Within r2SCAN+rVV10, the (110) surface of LiMgPdSn (F-43m) (4.5 Å film) (remark: doubtful: it includes the strain energy of another functional's geometry) is found to have a surface energy of 1.00 J/m². The (11-20) surface of Cd2Zn2S3Te (R3m) (4.0 Å film) was studied in GAM (remark: doubtful: it includes the strain energy of another functional's geometry), where its surface energy equals 0.09 J/m². SmScSi(001) surface (I4/mmm) (film thickness 7.8 Å) was studied in r2SCAN (remark: doubtful: it includes the strain energy of another functional's geometry), where its surface energy equals 0.62 J/m². The (100) surface plane of K2CN2 (dipotassium cyanamide) (C2/m) (film thickness 10.9 Å) was studied in PBEsol+D3(BJ) (remark: doubtful: it includes the strain energy of another functional's geometry), where its surface energy equals 0.69 J/m². Au6Ag2Ge(110) surface (Cmmm) (film thickness 13.8 Å) was studied in r2SCAN, where its surface energy equals 0.88 J/m². Within PBEsol, Co3NiCu3(010) surface (Imm2) (film thickness 8.7 Å) is found to have a surface energy of 2.40 J/m². Within HSE06, Ge9C(010) surface (Cm) (film thickness 7.7 Å) (remark: doubtful: it includes the strain energy of another functional's geometry) is found to have a surface energy of 0.98 J/m². Within PBEsol+SOC, Co4PdNi(11-20) surface (P-6m2) (film thickness 3.8 Å) is found to have a surface energy of 2.57 J/m². BaLaSi2(100) surface (Cmcm) (film thickness 6.8 Å) was studied in PBEsol, where its surface energy equals 1.03 J/m². Within r2SCAN+SOC, CuGeAsSe(11-20) surface (R3m) (film thickness 7.9 Å) (remark: doubtful: it includes the strain energy of another functional's geometry) is found to have a surface energy of 0.55 J/m². The (010) surface plane of BaNiF4 (barium nickel tetrafluoride) (Cmc2_1) (film thickness 21.6 Å) was studied in PBEsol, where its surface energy equals 0.30 J/m². Within r2SCAN, SrY2S3(11-20) surface (P-3m1) (film thickness 7.9 Å) is found to have a surface energy of 1.08 J/m². Pt8Al(100) surface (I4/mmm) (film thickness 4.1 Å) was studied in SG4 (remark: doubtful: it includes the strain energy of another functional's geometry), where its surface energy equals 2.58 J/m². ScZrRuIr(110) surface (F-43m) (film thickness 4.5 Å) was studied in PET-OMAD-S (machine-learned potential), where its surface energy equals 1.88 J/m². Within r2SCAN+SOC, the (11-20) surface of Al4PAsSb2 (P3m1) (4.1 Å film) (remark: doubtful: it includes the strain energy of another functional's geometry) is found to have a surface energy of 0.53 J/m². CrAu8Ag2(100) surface (P-1) (film thickness 9.8 Å) was studied in SevenNet-0 (machine-learned potential) (remark: not the ground state), where its surface energy equals 0.80 J/m². Ca2MgAsSb(100) surface (Cmc2_1) (film thickness 4.4 Å) was studied in PBEsol, where its surface energy equals 0.74 J/m². Within PBEsol, the (001) surface of Ti3MoC3 (Cmcm) (6.4 Å film) is found to have a surface energy of 2.00 J/m². The (010) surface of ScTi2N2 (Immm) (8.2 Å film) was studied in MACE-MPA-0 (machine-learned potential), where its surface energy equals 1.79 J/m². La2Zr3Zn2(11-20) surface (R3m) (film thickness 12.7 Å) was studied in PBEsol, where its surface energy equals 1.27 J/m². Within r2SCAN+D3(BJ)-ATM, Ga2SiS(110) surface (I-42d) (film thickness 5.9 Å) is found to have a surface energy of 0.91 J/m². MgAgSn(110) surface (F-43m) (film thickness 4.6 Å) was studied in PBEsol, where its surface energy equals 0.82 J/m². Ag4Cu3Al(11-20) surface (R3m) (film thickness 7.0 Å) was studied in SevenNet-0 (machine-learned potential), where its surface energy equals 0.95 J/m². Within MACE-MPA-0 (machine-learned potential), the (11-20) surface of LaRhGe (P63/mmc) (4.2 Å film) is found to have a surface energy of 1.00 J/m².